Simulation summary

- BaIr2Cu in R3m, No. 160, -3.6% (0001) biaxial strain, out-of-plane dimension fixed: DFT-PBEsol softest optical mode frequency at q = 0 (negative if unstable) 61.97 1/cm
- BeZn4Se3Te2 in Imm2, No. 44: DFT-PBEsol softest optical mode frequency at q = 0 (negative if unstable) 46.09 1/cm
- LuCoC2 in Amm2, No. 38: r²SCAN+SOC average volume per atom 11.3 Å^3/atom
- cadmium thioindate (CdIn2S4) in I4/m, No. 87: BLYP E_form -0.59 eV per atom
- V3IrGeSi3 in R3, No. 146: PET-OMat-S (machine-learned potential) GH 92.94 GPa, aggregate Young's modulus Y (VRH) 237.4 GPa, elastic constant C11 311.8 GPa, elastic constant C12 110.3 GPa, elastic constant C13 118.2 GPa, elastic constant C33 282.8 GPa
- Zr4N3 in I4/mmm: DFT-HSE06 calculated VBM–CBM gap 0.00 eV
- BeMg3Te4 in Cm: DFT-r2SCAN softest optical mode frequency at q = 0 (negative if unstable) 43.32 1/cm, average electronic part of the relative permittivity 5.437, long-wavelength index of refraction (isotropic average) 2.332
- MgNbRuIr in F-43m, No. 216: PET-OMAD-S (machine-learned potential) (remark: without LO-TO splitting) highest-frequency Γ mode without LO–TO splitting 331 1/cm
- TiGe2C3 in P6_3mc, No. 186: PET-MAD-S 1.6+D3(BJ) (machine-learned potential) elastic constant C44 65.97 GPa, ν (Hill average) 0.243, aggregate compressional wave velocity VP 7.519 km/s, aggregate shear-wave velocity VS 4.380 km/s, θD^el 627.1 K
- Zn4Se3Te in Cm: rev-vdW-DF2 harmonic mean of the directional hole effective masses 0.210 m₀
- ordered Mg2Ta0.5Nb0.5N3 in C2, No. 5: PET-OMAD-S (machine-learned potential) max. Γ phonon freq. (computed cell) 720.8 1/cm
- PdAuNiSn2 in P3m1, No. 156: PET-OMat-S (machine-learned potential) average volume per atom 18.9 Å^3/atom